Relaxed structures from a DFT study of interstitial Cu near the interface of amorphous Al2O3 on amorphous InGaZn4O7

They can include metastable forms and reference structures, such as a clean host or a free molecule. Learned potentials proposed many of the starting structures, and made any amorphous part.

A periodic cell (Al52CuGa11In11O155Zn44, charge +3), relaxed in r2SCAN:
274
Lattice="11 0 0 0 11 0 0 0 25.5228" pbc="T T T"
O 2.197 0.319 0.043
Al 3.636 1.353 0.057
Zn 3.593 4.393 0.053
Zn 0.568 1.33 0.191
O 5.546 3.914 0.172
O 8.57 7.751 0.19
Zn 2.301 6.934 0.332
Al 10.696 4.585 0.367
Zn 10.536 7.903 0.426
Zn 5.106 8.644 0.388
Ga 6.662 0.505 0.511
In 7.559 5.82 0.646
O 7.012 9.732 0.602
O 3.222 8.823 0.793
Zn 8.629 2.328 1.397
O 3.007 5.597 1.457
O 6.032 7.204 1.458
O 3.979 1.881 1.718
O 10.43 1.57 1.831
O 6.895 1.372 2.121
O 7.772 4.009 2.062
O 0.87 7.614 2.107
In 7.757 8.462 2.133
O 10.851 4.485 2.167
In 5.725 3.202 2.26
Zn 4.477 6.513 2.385
Zn 1.358 5.721 2.573
O 8.733 6.641 2.628
Zn 2.372 8.878 2.606
Zn 10.696 10.902 2.752
Ga 3.058 0.958 3.036
O 9.543 9.374 2.995
O 1.675 10.677 3.037
Zn 0.328 2.782 3.17
O 4.883 4.868 3.342
Zn 10.472 7.658 3.51
In 8.949 4.825 3.64
O 3.808 7.902 3.637
O 6.965 9.607 3.695
Zn 6.328 0.613 3.833
O 2.157 2.415 3.825
O 4.401 10.98 3.838
O 5.523 2.476 4.375
Zn 5.267 8.952 4.432
O 1.944 5.479 4.46
In 3.409 3.863 4.634
Ga 8.683 10.008 4.634
O 10.191 3.365 4.731
O 10.303 0.179 4.796
Zn 5.737 5.768 4.844
O 0.954 8.403 4.859
Zn 1.1 10.364 5.045
O 9.951 6.334 5.094
Zn 2.624 7.305 5.087
O 7.56 5.023 5.277
O 7.701 0.447 5.387
O 6.35 7.388 5.62
Zn 4.298 0.54 5.696
In 0.372 4.836 5.758
Zn 9.433 1.574 5.902
Ga 8.14 6.862 5.931
O 8.914 8.668 5.891
In 6.454 3.245 6.133
O 4.642 4.634 6.087
O 2.433 0.226 6.179
O 5.058 9.757 6.204
In 10.792 7.987 6.582
O 1.817 3.576 6.667
O 3.303 7.721 6.864
Zn 6.648 10.767 6.897
Zn 1.495 1.65 6.973
O 5.418 1.442 7.051
O 8.196 2.473 7.131
Zn 5.349 8.151 7.266
O 0.58 6.182 7.445
Zn 2.8 9.602 7.386
O 10.685 1.47 7.574
O 0.822 9.394 7.644
O 8.668 6.835 7.775
Zn 4.647 5.075 7.96
O 6.244 4.023 8.187
Zn 2.333 6.803 8.239
O 6.694 9.53 8.409
Zn 4.207 1.202 8.548
Zn 9.709 2.871 8.532
Ga 1.962 3.824 8.519
O 5.555 6.709 8.554
Zn 0.017 10.83 8.614
Zn 6.965 2.314 8.735
Zn 7.284 5.598 8.816
O 2.533 2.1 8.89
Zn 10.223 5.735 8.907
O 3.832 10.31 8.912
O 3.113 5.101 9.149
In 8.329 8.459 9.157
O 8.78 4.466 9.328
O 0.37 4 9.396
O 9.461 10.131 9.661
O 5.66 1.414 9.923
O 2.399 7.646 9.921
O 8.522 2.036 10.038
Zn 5.663 10.261 10.018
O 10.38 7.149 10.244
O 1.103 10.974 10.268
Zn 5.493 7.261 10.388
O 7.465 7.043 10.464
In 2.768 9.607 10.623
Ga 8.501 0.363 10.764
In 2.126 1.691 10.967
Ga 1.025 7.252 11.042
Ga 8.391 3.669 11.062
O 4.729 8.835 11.138
Zn 3.405 5.119 11.217
O 6.564 3.939 11.318
Zn 0.346 4.361 11.34
O 7.115 10.359 11.331
Ga 5.371 2.498 11.371
Zn 10.734 9.979 11.39
O 3.67 3.2 11.511
Zn 8.958 6.953 11.745
O 3.449 0.275 11.811
O 9.558 4.925 11.824
O 1.623 5.743 12.048
O 1.174 8.804 12.026
O 9.671 0.394 12.182
O 0.692 2.638 12.152
O 4.855 6.163 12.221
O 9.396 8.678 12.61
Zn 6.573 5.28 12.737
O 8.423 2.661 12.868
Zn 4.915 8.262 12.907
Zn 7.844 9.729 13.025
O 5.582 1.647 13.124
Ga 10.142 1.952 13.102
Al 4.086 0.507 13.404
O 8.012 6.252 13.606
Zn 10.994 8.62 13.668
Zn 9.611 5.201 13.777
O 2.985 7.435 13.882
Al 1.782 6.011 13.96
Ga 7.099 2.388 14.109
Zn 1.532 2.62 14.135
Zn 4.306 3.166 14.129
Cu 4.431 6.08 14.11
O 0.086 6.695 14.146
O 6.413 8.388 14.126
O 2.747 4.439 14.186
O 3.159 1.602 14.332
O 6.176 4.086 14.341
O 4.253 9.908 14.295
O 0.165 1.182 14.371
O 10.556 3.706 14.382
O 7.208 10.737 14.58
O 1.259 9.593 14.818
Al 7.601 7.314 14.987
Al 2.851 8.861 14.958
Al 5.84 9.809 15.29
Al 0.358 10.959 15.541
O 7.816 1.93 15.757
O 4.284 5.705 15.929
O 1.652 5.938 15.857
O 9.122 7.738 15.854
O 9.695 10.368 15.916
Al 8.157 0.221 15.975
Al 0.024 6.749 15.993
Al 10.745 3.75 16.117
Al 2.816 4.462 16.123
Al 5.944 4.717 16.111
O 1.482 3.2 16.222
O 4.615 3.272 16.177
O 6.691 6.397 16.157
O 5.328 0.147 16.555
O 10.085 5.374 16.581
O 3.183 8.325 16.591
O 6.528 8.942 16.695
O 0.883 0.504 17.044
O 7.427 4.167 17.015
Al 9.72 8.955 16.995
Al 4.841 1.784 17.128
O 0.33 8.189 17.057
O 9.847 2.845 17.268
Al 1.61 1.955 17.529
Al 3.532 6.531 17.455
Al 7.962 2.5 17.564
Al 8.625 5.309 17.62
O 7.758 0.114 17.723
Al 6.447 7.461 17.78
O 3.285 1.519 17.927
O 3.033 4.782 17.866
Al 1.896 8.64 17.862
Al 6.124 10.274 18.011
O 6.166 2.354 18.204
O 5.071 6.479 18.38
O 7.817 6.598 18.514
O 2.438 7.2 18.651
O 9.451 9.448 18.67
O 2.246 10.04 18.826
O 1.112 2.952 18.891
O 5.912 8.8 19.029
Al 10.222 3.066 19.142
O 8.781 1.935 19.156
O 9.22 4.584 19.157
O 5.122 0.155 19.334
Al 8.963 0.172 19.279
Al 3.356 0.342 19.263
Al 2.516 4.199 19.454
Al 5.758 3.109 19.736
O 3.95 3.137 20.066
O 6.486 4.706 20.058
O 1.154 5.285 20.076
Al 5.214 5.936 20.083
O 0.727 8.418 20.105
Al 9.995 8.527 20.072
Al 8.194 5.628 20.19
O 10.685 0.258 20.254
Al 2.031 6.96 20.357
Al 1.198 10.145 20.424
O 9.296 7.031 20.467
O 3.583 5.601 20.621
Al 5.026 8.66 20.575
O 7.752 10.793 20.558
O 2.454 0.435 20.787
Al 6.118 0.369 20.917
O 10.588 3.012 20.957
O 3.294 8.356 20.983
O 5.892 2.094 21.161
O 5.865 7.178 21.172
Al 0.613 4.35 21.443
Al 10.765 1.414 21.695
O 9.546 9.203 21.661
O 5.289 9.992 21.668
Al 4.218 2.664 21.845
O 8.406 5.553 22.047
O 2.24 3.745 22.062
O 1.838 6.638 22.151
Al 9.037 7.306 22.207
Al 8.407 10.479 22.239
O 0.962 10.074 22.351
O 9.241 1.123 22.521
Al 3.31 5.352 22.521
Al 2.364 0.325 22.586
O 3.966 1.162 22.77
O 4.732 4.109 22.806
Al 2.974 8.09 22.761
O 6.835 0.338 22.974
O 1.081 1.613 22.968
O 10.823 4.799 22.981
O 7.638 7.958 23.006
Al 5.982 7.24 23.085
O 4.22 6.855 23.155
O 10.444 7.497 23.293
O 7.572 3.389 23.399
Al 8.987 4.574 23.355
Al 10.625 9.322 23.383
Al 5.069 10.576 23.399
Al 7.907 1.669 23.545
O 3.259 9.862 23.508
Al 0.826 6.357 23.67
Al 1.664 3.269 23.799
O 8.967 9.955 23.912
Al 6.057 4.229 23.99
O 2.305 5.103 24.104
O 5.767 8.882 24.108
O 6.54 5.898 24.207
O 1.941 7.877 24.234
Al 7.71 8.891 24.569
O 3.047 2.741 24.772
Al 2.131 9.576 25.035
O 5.063 0.421 25.094
O 0.42 3.168 25.136
O 9.091 4.736 25.14
O 0.306 9.557 25.098
O 8.027 1.479 25.272
O 0.366 6.148 25.447

A periodic cell (Al52CuGa11In11O155Zn44, charge +3), relaxed in r2SCAN:
274
Lattice="11 0 0 0 11 0 0 0 25.5228" pbc="T T T"
Al 3.611 1.372 0.045
Zn 3.548 4.393 0.065
Zn 0.542 1.346 0.189
O 5.504 3.904 0.176
O 8.549 7.757 0.185
Al 10.664 4.591 0.372
Zn 2.244 6.963 0.373
Zn 5.084 8.663 0.406
Ga 6.645 0.51 0.515
Zn 10.504 7.912 0.458
O 6.991 9.739 0.596
In 7.548 5.827 0.672
O 3.2 8.845 0.795
Zn 8.618 2.336 1.402
O 6.014 7.211 1.444
O 2.981 5.603 1.454
O 3.936 1.911 1.702
O 10.419 1.585 1.831
O 6.875 1.391 2.113
O 7.758 4.006 2.069
O 0.874 7.61 2.097
In 7.746 8.459 2.129
O 10.835 4.483 2.168
In 5.703 3.205 2.253
Zn 4.458 6.527 2.366
Zn 1.344 5.71 2.584
O 8.721 6.63 2.603
Zn 2.364 8.894 2.618
Zn 10.695 10.906 2.735
Ga 3.056 0.97 3.032
O 9.547 9.373 2.959
O 1.672 10.695 3.009
Zn 0.343 2.781 3.171
O 4.894 4.887 3.306
Zn 10.482 7.682 3.506
In 8.97 4.822 3.626
O 3.8 7.911 3.618
O 6.967 9.597 3.664
Zn 6.336 0.611 3.807
O 4.411 10.974 3.783
O 2.16 2.421 3.85
O 5.441 2.498 4.385
Zn 5.245 9.001 4.382
O 1.953 5.466 4.451
In 3.457 3.868 4.62
Ga 8.682 10.03 4.599
O 10.224 3.381 4.735
O 10.319 0.184 4.77
Zn 5.785 5.773 4.786
O 0.973 8.415 4.83
Zn 1.109 10.378 5.03
O 9.979 6.347 5.061
Zn 2.628 7.285 5.063
O 7.693 0.467 5.314
O 7.594 5.014 5.267
O 6.411 7.403 5.515
Zn 4.348 0.601 5.635
Zn 9.449 1.618 5.822
In 0.389 4.864 5.768
Ga 8.183 6.887 5.879
O 8.954 8.691 5.853
O 2.471 0.278 6.117
In 6.468 3.267 6.122
O 4.676 4.689 6.062
O 5.036 9.766 6.189
In 10.822 8.011 6.565
O 1.846 3.635 6.698
Zn 1.54 1.725 6.847
O 3.3 7.683 6.831
Zn 6.669 10.78 6.832
O 5.452 1.471 7.024
O 8.221 2.467 7.097
Zn 5.348 8.087 7.114
Zn 2.932 9.62 7.246
O 10.77 1.516 7.538
O 0.586 6.211 7.468
O 0.92 9.401 7.59
O 8.741 6.86 7.723
Zn 4.695 5.121 7.935
O 6.258 4.016 8.196
Zn 2.338 6.866 8.258
Zn 9.729 2.874 8.423
O 6.868 9.711 8.41
Zn 4.233 1.232 8.495
Ga 2.003 3.872 8.546
O 5.671 6.758 8.452
Zn 0.13 10.868 8.496
Zn 6.978 2.269 8.655
Zn 7.353 5.602 8.668
O 3.882 10.341 8.819
O 2.634 2.187 8.954
Zn 10.317 5.764 8.988
O 3.166 5.169 9.133
In 8.348 8.456 9.088
O 8.857 4.467 9.207
O 0.475 4.082 9.508
O 9.602 10.079 9.609
O 5.72 1.369 9.88
Zn 5.71 10.254 9.939
O 8.641 1.998 10.023
O 2.317 7.702 9.958
O 1.194 0.027 10.19
Zn 5.598 7.233 10.3
O 7.566 7.059 10.425
O 10.372 7.12 10.427
In 2.842 9.646 10.496
Ga 8.545 0.282 10.602
Ga 8.461 3.688 10.883
In 2.204 1.73 10.98
O 4.764 8.849 11.027
Zn 3.485 5.145 11.137
Ga 1.042 7.244 11.164
Zn 10.893 10.003 11.197
Ga 5.469 2.408 11.346
O 6.686 3.804 11.337
O 7.192 10.311 11.269
Zn 0.461 4.362 11.471
O 3.803 3.221 11.619
O 3.483 0.265 11.76
O 9.614 4.789 11.789
Zn 8.918 6.824 11.816
O 4.942 6.177 11.904
O 0.654 2.528 12.14
O 1.754 5.78 12.144
O 1.036 8.81 12.127
O 9.611 0.123 12.19
Zn 6.402 5.212 12.684
Zn 4.719 8.023 12.7
Ga 10.166 1.694 12.987
Zn 7.927 9.934 12.983
O 5.662 1.502 13.075
O 8.568 2.638 13.088
Al 4.073 0.544 13.37
O 8.953 8.345 13.361
O 7.989 5.992 13.502
Zn 9.282 4.594 13.715
Zn 10.871 8.625 13.746
Zn 4.228 3.29 13.807
O 3.112 1.724 14.144
Ga 7.071 2.284 14.12
Al 2.045 6.07 14.056
O 3.347 7.464 14.109
Zn 1.454 2.713 14.187
O 6.124 8.229 14.175
O 6.134 3.944 14.253
O 2.799 4.48 14.308
O 4.186 10.046 14.348
O 0.488 6.906 14.378
O 0.023 1.304 14.497
O 10.872 4.054 14.471
Al 7.868 7.402 14.633
O 7.174 10.585 14.662
O 1.228 9.724 14.767
Cu 5.052 6.991 15.041
Al 2.814 9.016 14.979
Al 5.696 9.854 15.351
Al 0.306 0.004 15.582
O 6.602 6.394 15.703
O 7.755 1.871 15.819
O 9.667 10.341 15.943
Al 8.107 0.161 16.049
Al 5.97 4.614 15.974
O 4.43 5.684 16.101
O 1.992 5.999 16.139
Al 0.384 6.749 16.144
O 8.881 7.694 16.063
O 4.609 3.266 16.158
Al 10.886 3.901 16.192
Al 2.993 4.339 16.186
O 1.558 3.209 16.304
O 5.322 0.228 16.585
O 3.142 8.504 16.609
O 7.529 4.323 16.835
O 10.306 5.515 16.765
O 6.145 8.887 16.772
Al 9.689 8.912 17.019
O 0.866 0.518 17.085
O 0.35 8.269 17.074
Al 4.851 1.838 17.171
O 9.866 2.986 17.221
Al 8.02 2.657 17.496
Al 3.404 6.439 17.526
Al 1.607 1.958 17.582
Al 8.713 5.452 17.588
O 7.702 10.938 17.759
Al 1.913 8.736 17.892
O 3.288 1.552 17.963
O 3.141 4.683 17.98
Al 6.355 7.617 18.005
Al 6.031 10.312 18.055
O 6.217 2.488 18.176
O 4.967 6.631 18.477
O 7.714 6.612 18.46
O 2.35 7.233 18.66
O 9.479 9.444 18.694
O 1.088 2.945 18.943
O 2.246 10.093 18.908
O 8.812 1.902 19.013
Al 10.206 3.091 19.129
O 9.126 4.586 19.128
O 5.979 8.913 19.201
Al 8.939 0.149 19.262
Al 3.339 0.418 19.339
O 5.112 0.255 19.361
Al 2.513 4.179 19.564
Al 5.751 3.121 19.753
O 3.947 3.084 20.131
O 6.429 4.736 20.06
O 1.1 5.304 20.073
Al 5.145 5.949 20.121
Al 9.979 8.533 20.099
Al 8.123 5.625 20.19
O 0.705 8.439 20.17
O 10.663 0.278 20.285
Al 1.964 6.984 20.376
O 9.216 7.049 20.438
Al 1.17 10.177 20.479
O 3.528 5.572 20.644
O 7.761 10.84 20.581
Al 4.996 8.663 20.659
O 2.423 0.476 20.85
Al 6.128 0.384 20.958
O 10.506 3.047 20.954
O 3.27 8.345 21.01
O 5.937 2.119 21.187
O 5.826 7.168 21.214
Al 0.537 4.386 21.448
Al 10.734 1.451 21.701
O 9.511 9.202 21.675
O 5.25 10.028 21.689
Al 4.271 2.642 21.888
O 2.159 3.785 22.044
O 8.368 5.559 22.035
O 1.798 6.646 22.164
Al 8.994 7.316 22.202
Al 8.409 10.505 22.255
O 0.933 10.091 22.395
O 9.224 1.15 22.546
Al 3.255 5.347 22.541
Al 2.333 0.347 22.641
O 3.963 1.163 22.807
O 4.697 4.113 22.825
Al 2.939 8.085 22.788
O 6.819 0.347 22.982
O 1.045 1.642 22.973
O 10.764 4.82 22.991
O 7.604 7.956 23.019
Al 5.949 7.234 23.125
O 4.183 6.844 23.178
O 10.408 7.5 23.286
O 7.532 3.402 23.408
Al 8.936 4.595 23.367
Al 10.6 9.32 23.411
Al 5.041 10.575 23.426
O 3.235 9.858 23.519
Al 7.882 1.686 23.558
Al 0.785 6.365 23.687
Al 1.621 3.288 23.793
O 8.947 9.963 23.922
Al 6.022 4.235 24.015
O 2.254 5.105 24.11
O 5.732 8.884 24.114
O 6.522 5.896 24.226
O 1.902 7.879 24.252
Al 7.688 8.897 24.574
O 3.015 2.755 24.751
Al 2.102 9.582 25.044
O 5.04 0.425 25.11
O 0.387 3.181 25.135
O 0.277 9.556 25.125
O 9.055 4.736 25.15
O 8.009 1.488 25.278
O 2.168 0.339 25.514
O 0.321 6.157 25.455

A periodic cell (Al52CuGa11In11O155Zn44, charge +3), relaxed in HSE06:
274
Lattice="11 0 0 0 11 0 0 0 25.5228" pbc="T T T"
Al 3.612 1.363 0.028
Zn 3.555 4.393 0.053
Zn 0.548 1.358 0.154
O 5.505 3.891 0.163
O 8.552 7.76 0.176
Al 10.671 4.6 0.353
Zn 2.233 6.97 0.359
Zn 10.507 7.915 0.439
Zn 5.09 8.661 0.383
Ga 6.648 0.506 0.493
O 6.994 9.737 0.571
In 7.565 5.838 0.663
O 3.2 8.844 0.771
Zn 8.623 2.324 1.384
O 2.986 5.615 1.433
O 6.02 7.213 1.425
O 3.949 1.882 1.688
O 10.436 1.584 1.811
O 6.876 1.386 2.088
O 7.775 4.007 2.052
O 10.849 4.487 2.147
O 0.88 7.605 2.102
In 7.749 8.459 2.101
In 5.728 3.205 2.223
Zn 4.457 6.54 2.351
Zn 1.359 5.706 2.572
O 8.7 6.624 2.592
Zn 2.373 8.897 2.591
Zn 10.703 10.903 2.709
O 9.548 9.37 2.92
Ga 3.072 0.973 3.035
O 1.688 10.697 3.01
Zn 0.349 2.788 3.156
O 4.891 4.884 3.262
Zn 10.479 7.693 3.504
In 8.977 4.822 3.608
O 3.801 7.921 3.616
O 6.972 9.601 3.616
O 4.407 0.002 3.835
Zn 6.32 0.645 3.808
O 2.183 2.432 3.837
O 5.498 2.544 4.335
O 1.963 5.45 4.449
Zn 5.285 8.988 4.373
In 3.485 3.87 4.57
Ga 8.671 10.024 4.554
O 10.307 0.176 4.731
O 10.229 3.391 4.716
Zn 5.807 5.718 4.749
O 0.95 8.412 4.852
O 9.986 6.327 5.043
Zn 2.605 7.294 5.042
Zn 1.088 10.374 5.006
O 7.695 0.453 5.283
O 7.611 5.005 5.254
O 6.389 7.369 5.464
Zn 4.29 0.475 5.711
Zn 9.429 1.597 5.792
In 0.399 4.854 5.757
Ga 8.165 6.882 5.837
O 8.946 8.666 5.781
O 4.669 4.667 6.041
In 6.45 3.246 6.107
O 2.407 0.228 6.176
O 5.13 9.729 6.198
In 10.78 7.974 6.557
O 1.794 3.626 6.743
O 3.239 7.69 6.835
Zn 6.691 10.802 6.838
Zn 1.52 1.72 6.901
O 5.399 1.473 7.008
Zn 5.25 8.004 7.034
O 8.167 2.415 7.069
Zn 2.789 9.585 7.339
O 10.733 1.476 7.544
O 0.558 6.192 7.463
O 0.821 9.336 7.649
O 8.711 6.905 7.685
Zn 4.716 5.115 7.923
O 6.284 4.026 8.166
Zn 2.298 6.844 8.28
Zn 9.644 2.815 8.378
O 5.687 6.776 8.43
Zn 4.205 1.203 8.507
O 7.016 9.968 8.53
Zn 0.082 10.842 8.535
Ga 2.006 3.873 8.578
Zn 7.386 5.61 8.624
Zn 6.918 2.251 8.652
O 3.856 10.312 8.821
O 2.612 2.178 8.974
Zn 10.37 5.728 9.047
In 8.316 8.48 9.043
O 3.193 5.167 9.122
O 8.884 4.449 9.17
O 0.537 4.126 9.595
O 9.602 10.029 9.675
O 5.661 1.388 9.896
O 8.596 1.973 10.005
O 2.316 7.705 9.975
Zn 5.712 10.285 9.997
O 1.206 0.013 10.202
Zn 5.611 7.23 10.29
O 7.587 7.088 10.391
O 10.409 7.065 10.487
In 2.849 9.641 10.522
Ga 8.517 0.253 10.596
Ga 8.459 3.672 10.839
In 2.196 1.72 10.998
O 4.769 8.843 11.03
Zn 3.494 5.139 11.153
Ga 1.069 7.241 11.205
Zn 10.905 10.009 11.231
O 6.697 3.781 11.342
Ga 5.459 2.406 11.377
O 7.15 10.394 11.364
Zn 0.465 4.362 11.547
O 3.795 3.216 11.635
O 3.47 0.26 11.786
O 9.591 4.738 11.786
Zn 8.917 6.824 11.813
O 4.97 6.175 11.896
O 9.613 0.138 12.183
O 0.66 2.509 12.167
O 1.783 5.785 12.185
O 1.049 8.81 12.154
Zn 6.42 5.191 12.689
Zn 4.743 8.015 12.707
Ga 10.164 1.685 13.008
Zn 7.96 9.957 13.021
O 5.641 1.517 13.109
O 8.565 2.613 13.147
Al 4.063 0.543 13.394
O 8.963 8.352 13.38
O 8 6.003 13.495
Zn 9.259 4.554 13.712
Zn 4.225 3.275 13.844
Zn 10.888 8.616 13.777
Al 2.074 6.075 14.092
O 3.378 7.467 14.139
O 3.104 1.717 14.168
Ga 7.063 2.271 14.157
Zn 1.447 2.701 14.222
O 6.12 8.221 14.199
O 6.138 3.94 14.272
O 2.816 4.486 14.343
O 0.522 6.91 14.411
O 4.19 10.05 14.375
O 0.021 1.291 14.515
O 10.868 4.06 14.487
Al 7.88 7.405 14.637
O 7.177 10.589 14.698
O 1.238 9.728 14.8
Al 2.821 9.016 15.004
Cu 5.069 6.995 15.069
Al 5.7 9.861 15.376
Al 0.311 0.006 15.611
O 6.605 6.387 15.692
O 7.748 1.867 15.855
Al 5.975 4.611 15.988
O 9.671 10.348 15.969
Al 8.107 0.161 16.083
O 4.448 5.694 16.117
O 8.875 7.702 16.076
O 4.621 3.267 16.183
Al 10.894 3.918 16.206
Al 3.007 4.342 16.211
O 2.011 6 16.168
Al 0.406 6.751 16.17
O 1.563 3.223 16.323
O 5.328 0.232 16.61
O 3.142 8.502 16.631
O 7.534 4.327 16.843
O 10.314 5.529 16.782
O 6.133 8.885 16.792
Al 9.691 8.91 17.029
O 0.87 0.538 17.103
O 0.352 8.27 17.091
Al 4.863 1.841 17.201
O 9.87 3.012 17.234
Al 8.026 2.67 17.513
Al 3.411 6.439 17.543
Al 1.614 1.971 17.598
Al 8.718 5.45 17.598
O 7.704 10.923 17.784
Al 1.915 8.732 17.91
O 3.292 1.556 17.979
O 3.159 4.685 18
Al 6.36 7.623 18.029
Al 6.033 10.312 18.072
O 6.226 2.497 18.2
O 4.969 6.645 18.495
O 7.712 6.606 18.469
O 2.35 7.228 18.671
O 9.488 9.443 18.702
O 2.248 10.093 18.917
O 8.83 1.895 19.005
O 1.093 2.955 18.955
Al 10.211 3.094 19.132
O 9.122 4.584 19.138
O 5.988 8.918 19.218
Al 8.945 0.144 19.268
Al 3.34 0.416 19.346
O 5.112 0.258 19.368
Al 2.52 4.183 19.574
Al 5.75 3.128 19.77
O 3.951 3.09 20.143
O 6.427 4.743 20.072
O 1.109 5.303 20.08
Al 5.146 5.954 20.131
Al 9.988 8.534 20.103
Al 8.123 5.631 20.191
O 0.713 8.442 20.175
O 10.664 0.275 20.29
Al 1.973 6.979 20.381
O 9.217 7.054 20.437
Al 1.17 10.18 20.483
O 7.766 10.847 20.585
O 3.534 5.572 20.652
Al 5.002 8.663 20.666
O 2.421 0.477 20.851
Al 6.134 0.388 20.964
O 10.512 3.044 20.955
O 3.281 8.338 21.011
O 5.933 2.121 21.197
O 5.83 7.171 21.22
Al 0.545 4.38 21.446
Al 10.74 1.448 21.699
O 9.514 9.202 21.674
O 5.249 10.035 21.686
Al 4.267 2.642 21.894
O 2.166 3.783 22.043
O 8.374 5.563 22.031
O 1.808 6.643 22.162
Al 8.998 7.317 22.198
Al 8.418 10.511 22.252
O 0.929 10.104 22.395
O 9.23 1.151 22.544
Al 3.257 5.345 22.54
Al 2.332 0.35 22.64
O 3.957 1.165 22.811
O 4.698 4.109 22.832
Al 2.951 8.077 22.782
O 6.824 0.348 22.971
O 1.047 1.647 22.97
O 10.767 4.825 22.981
O 7.61 7.947 23.02
Al 5.955 7.229 23.123
O 4.19 6.837 23.178
O 10.414 7.5 23.274
O 7.543 3.406 23.404
Al 8.942 4.603 23.361
Al 10.603 9.316 23.399
Al 5.039 10.573 23.417
Al 7.884 1.689 23.543
O 3.238 9.854 23.503
Al 0.789 6.364 23.673
Al 1.625 3.295 23.786
O 8.951 9.961 23.912
Al 6.032 4.234 24.011
O 2.256 5.104 24.102
O 5.735 8.882 24.093
O 6.527 5.892 24.228
O 1.904 7.881 24.232
Al 7.691 8.897 24.561
O 3.001 2.752 24.761
Al 2.103 9.581 25.018
O 5.042 0.418 25.096
O 0.383 3.192 25.114
O 9.062 4.751 25.139
O 0.281 9.55 25.109
O 8.006 1.486 25.259
O 0.326 6.165 25.44
O 2.167 0.335 25.484
